First-principles data

Within DFT (r2SCAN), KScC2O6 (I-42d) is found to have a heat of formation of -2.20 eV/atom.
NiO2 (Pnnm) was studied in hybrid DFT (HSE06), where its calculated band gap Eg equals 0.61 eV.
Within DFT (r2SCAN), TaMgLaPbO6 (R3) is found to have an optical dielectric constant calculated with r2SCAN of 4.97.
the GeMo2O5(10-1) surface (C2/c) was studied in r2SCAN+U, where its valence band maximum below the vacuum level equals 5.23 eV.
the Mg2LiAsI2(0001) surface (P-3m1) was studied in r2SCAN+rVV10 (remark: may be polar), where its specific surface energy equals 1.06 J/m².
Within DFT (r2SCAN), HfSc3N (P-3m1) is found to have a heat of formation of -0.84 eV/atom.
Within DFT (r2SCAN), the W7Ta17Ti8(311) surface (Fm-3m) is found to have a specific surface energy of 2.78 J/m².
BC19N4 (Cm) was studied in r2SCAN+U+rVV10, where its net spin moment equals 0.00 μ_B/atom.
La17CmO24Cl6 (P2/m) was studied in DFT (r2SCAN), where its average volume per atom equals 19.4 Å³/atom.
Hg2Pd2Hf (P4/nmm) was studied in r2SCAN+rVV10, where its average volume per atom equals 19.1 Å³/atom.
Within r2SCAN+rVV10, M'-TaGdO4 is found to have a compression modulus of 165 GPa.
A neutral O vacancy in IrO2 (Pa-3) (O-rich) was studied in DFT (r2SCAN), where its ΔEf equals 4.06 eV.
Within r2SCANh, Ta2La9PoO21 (P1) is found to have a heat of formation of -3.39 eV/atom.
Within DFT (r2SCAN), the AlBe3CuO5(10-10) surface (P63mc) is found to have a specific surface energy of 1.38 J/m².
Within r2SCAN+rVV10, the ordered IrAs0.5P1.5(001) surface (P21) (remark: may be polar) is found to have a specific surface energy of 1.72 J/m².
Within DFT (r2SCAN), RuP2O6 (C2/c) is found to have a net spin moment of 0.00 μ_B/atom.
Within r2SCAN+U, a neutral O vacancy in FeAl5B3As8O32(AsO4) (C2) (O-rich) is found to have a ΔEf of 2.51 eV.
Within hybrid DFT (HSE06), NbNaRb2O4 (Pmmn) is found to have a calculated lowest direct bandgap of 5.19 eV and a crystal density of 3.57 g/cc.
Within DFT (r2SCAN), the (10-10) surface of ScHfFe4 (P63mc) is found to have a work function Φ of 3.70 eV.
Within DFT (r2SCAN), the GaNb3Si5(001) surface (Cmcm) is found to have a specific surface energy of 1.44 J/m².
ZrSr2GeO6 (I4/m) was studied in hybrid DFT (HSE06), where its calculated lowest direct bandgap equals 6.01 eV and its calculated band gap with SOC equals 5.98 eV.
The copper interstitial (Cu_i) in AlSc3Te4Se2 (I41/amd) was studied in r2SCAN+rVV10, where its total magnetic moment of the cell with one extra Cu atom relative to the pristine cell equals 0.00 Bohr magnetons.
The (001) surface of MoPd (P4/nmm) was studied in DFT-PBEsol, where its work function Φ equals 4.53 eV.
Within DFT (r2SCAN), the Ta2CSe2(0001) surface (P-3m1) is found to have a work function Φ of 5.05 eV.
Within DFT (r2SCAN), TaZrBaRbO6 (Cmcm) is found to have a calculated band gap Eg of 2.40 eV.
Within DFT (r2SCAN), NpOTe (P4/nmm) (remark: the magnetic order is undecided) is found to have a net spin moment of 0.00 μ_B/atom.
Experimentally, As4O6 (Fd-3m) has a band gap of 4.0 eV (senarmontite type). cubic As4O6 was studied in hybrid DFT (HSE06), where its calculated lowest direct bandgap equals 5.47 eV.
GaTbCaTe4 (Pnma) was studied in hybrid DFT (HSE06) (remark: 4f levels left out), where its calculated lowest direct bandgap equals 1.67 eV and its calculated band gap with SOC equals 1.40 eV.
PdIn7V7O32S (P1) was studied in r2SCANh, where its heat of formation equals -2.12 eV/atom.
Within the study of a defect in DD-RSH-CAM (in r2SCAN's lattice), the hydrogen interstitial (H_i) in ordered Hf0.5Ti0.5O2 (P-1) is found to have a DD-RSH-CAM formation energy of H_i⁺ at the VBM referenced to H2 gas of -3.11 eV.
Within DFT (r2SCAN), the IrSiTe(100) surface (P21/c) is found to have a specific surface energy of 0.80 J/m².
Within DFT (r2SCAN), BaB4N5H (P21/c) is found to have a net spin moment of 0.00 μ_B/atom.